First-principles data

We ran PET-OMat-S+D3(BJ) (machine-learned potential) on an isolated sheet of platinum diselenide (bilayer, 0° twist, Se atop Se) and found that its adhesion energy between the two layers is 0.320 J/m².

When an isolated sheet of Ga2 S1 Se1 (2L, parallel, top-layer S over bottom-layer Ga) is calculated with PBE+D3(BJ), the adhesion energy between the two layers is 0.293 J/m².

We ran PBE+D3(BJ) on an isolated sheet of Ga1 In1 Se2 (180°-twisted bilayer with Se in the hollow position) and found that its adhesion energy between the two layers is 0.300 J/m².

When a sheet of MgCl2 (two layers, parallel, Cl over a deeper Cl) is calculated with PBE+D4, the adhesion energy between the two layers is 0.148 J/m².

When a sheet of WS2 (two layers, parallel, S over S) is calculated with PET-OMat-S+D3(BJ) (machine-learned potential), the adhesion energy between the two layers is 0.380 J/m².

We ran LDA on an isolated sheet of gallium selenide (double layer, interlayer rotation 180°, Se at the Ga top site) and found that its adhesion energy between the two layers is 0.144 J/m².

When an isolated sheet of Mo1 S1 Te1 (parallel-stacked bilayer with S in the hollow position) is calculated with optB88-vdW, the adhesion energy between the two layers is 0.403 J/m².

When a sheet of SnS2 (two layers, turned 180°, S over Sn) is calculated with PBE+D3(BJ), the adhesion energy between the two layers is 0.300 J/m².

When an isolated sheet of zirconium disulfide (2L, parallel, top-layer S over bottom-layer Zr) is calculated with LDA, the adhesion energy between the two layers is 0.153 J/m².

When an isolated sheet of hafnium diselenide (bilayer, parallel stacking, Se above subsurface Se) is calculated with PBE+D3(BJ), the adhesion energy between the two layers is 0.409 J/m².

When an isolated sheet of bismuth telluride (2L, parallel, top-layer Te over bottom-layer Bi) is calculated with PET-OMat-S+D3(BJ) (machine-learned potential), the adhesion energy between the two layers is 0.356 J/m².

When an isolated sheet of antimony telluride (2L, parallel, top-layer Te over bottom-layer Sb) is calculated with PBE+D3(BJ), the adhesion energy between the two layers is 0.398 J/m².

When an isolated sheet of thallium(I) oxide (two monolayers stacked with a 180° twist, thallium above thallium) is calculated with r²SCAN, the adhesion energy between the two layers is 0.059 J/m².